Calculations on the Pd–InGaAs2(001) interface with DFT (r2SCAN) yield a specific interfacial energy of -0.883 J/m2.

With DFT (r2SCAN), we obtain for the (112) surface of Mg2Pd8P in P4/mmm a surface energy of 1.47 J/m2.

Calculations on cubic ZnS(100) grown on Sm2O2S(01-11) with r2SCAN+rVV10 yield a work of separation of 0.833 J/m2, a shortest film–substrate distance of 1.97 Å and an interface dipole of 0.927 eV.

With DFT (r2SCAN), we obtain for SnTiBa2O6 in Fm-3m, #225 a cell volume per atom of 13.4 Å^3/atom.

With DFT (r2SCAN), we obtain for Hf6CoGeSb in P-6 a theoretical density of 12.44 g/cm^3, an E_hull (compound itself excluded from the hull) of 24 meV/atom, an atomisation energy per atom of 6.00 eV per atom and a DOS at the Fermi level of 0.66 per eV per atom.

Calculations on BaF2(110)/SrBi2O4(100) with r2SCAN+rVV10 with HSE06 band edges yield a VBO (BaF2 relative to SrBi2O4) of -3.13 eV and a CBO (BaF2 relative to SrBi2O4) of 2.17 eV.

With r2SCAN+rVV10, we obtain for PrMg(100) grown on Cu(100) a work of separation of 2.33 J/m2, a shortest film–substrate distance of 2.78 Å and a contact potential difference of -1.99 eV.

Calculations on Fm-3m Ag(100) on Fm-3m BaS(100) with r2SCAN+rVV10 yield a shortest film–substrate distance of 2.82 Å and an interface dipole of 1.72 eV.

With r2SCAN+rVV10, we obtain for MgI2(0001) grown on MgB9N(10-11) a work of separation of 0.349 J/m2, a shortest film–substrate distance of 2.50 Å and an interface dipole of -1.17 eV.

Calculations on CuAu3(110) grown on CaO(100) with r2SCAN+rVV10 (remark: this method failed a lab check: work of separation) yield a work of separation of 1.03 J/m2.

Calculations on the AcH2(111)/MgO(100) interface with r2SCAN+rVV10 with HSE06 band edges (remark: this method failed a lab check: a barrier's change between two metals on one substrate) yield an electron injection barrier of 2.38 eV and a hole injection barrier of 4.31 eV.

Calculations on P63mc AlN(0001)A on R-3m B6As(0001) with r2SCAN+rVV10 with HSE06 band edges yield a VBO (AlN relative to B6As) of -0.684 eV and a CBO (AlN relative to B6As) of 1.57 eV.

Calculations on the NbN(110)–Re(0001) interface with r2SCAN+rVV10 yield a work of separation of 4.34 J/m2, a work of adhesion (capped at twice the metal surface energy) of 4.34 J/m2, a θ_c of 69.2 degrees and an interfacial distance of 1.82 Å.

With r2SCAN+rVV10 with HSE06 band edges, we obtain for KBr(100)/Ag2GeS3(110) a VBO (KBr relative to Ag2GeS3) of -2.18 eV and a CBO (KBr relative to Ag2GeS3) of 1.72 eV.

Calculations on I-42d MgSiAs2(101) on F-43m ZnSe(110) with r2SCAN+rVV10 with HSE06 band edges yield a VBO (MgSiAs2 relative to ZnSe) of 1.01 eV and a CBO (MgSiAs2 relative to ZnSe) of 0.427 eV.

Calculations on hexagonal Si3N4(10-10) grown on Ge2Sb2Te5(0001) with r2SCAN+rVV10 yield a work of separation of 0.827 J/m2, a shortest film–substrate distance of 2.10 Å and an interface dipole of 1.85 eV.

Calculations on the IrGe–In2AsP(110) interface with DFT (r2SCAN) yield a specific interfacial energy of 0.720 J/m2.

Calculations on P21/m MoTe2(001) on F-43m ZnTe(110) with r2SCAN+rVV10 with HSE06 band edges (remark: this method failed a lab check: a barrier's change between two metals on one substrate) yield an electron injection barrier of 1.43 eV and a hole injection barrier of 0.603 eV.

With DD-r2SCANH with spin-orbit coupling, we obtain for AlZnCdNaS4 in I-4, #82 a calculated E_gap of 4.08 eV.

Calculations on Rb2PtCl6(110) grown on Lu2Ti2O7(110) with r2SCAN+rVV10 yield a work of separation of 0.571 J/m2, a shortest film–substrate distance of 2.84 Å and an interface dipole of 0.232 eV.

With r2SCAN+rVV10 with HSE06 band edges, we obtain for hexagonal MoTe2(0001)/ZnSiO3(110) a VBO (MoTe2 relative to ZnSiO3) of 3.44 eV and a CBO (MoTe2 relative to ZnSiO3) of -0.898 eV.

With r2SCAN+rVV10 with HSE06 band edges, we obtain for the V3Sn(100)/AlN(10-10) interface (remark: this method failed a lab check: a barrier's change between two metals on one substrate) an electron injection barrier of 2.13 eV and a hole injection barrier of 3.52 eV.

With DFT (r2SCAN), we obtain for In2RhRu2Hf in P4/mmm, #123 a net spin moment of 0.00 Bohr magnetons per atom.

With r2SCAN+rVV10 with HSE06 band edges, we obtain for Ia-3 Sc2O3(100) on Fm-3m BaS(100) a VBO (Sc2O3 relative to BaS) of -1.84 eV and a CBO (Sc2O3 relative to BaS) of 0.783 eV.